HgTh(AsO4)2 in I-4m2; r²SCAN with spin-orbit coupling; r²SCAN conduction-band-edge Rashba constant 0.01 eV Å; ΔE$_{valley}$ (VBM, r2SCAN) 0.000 meV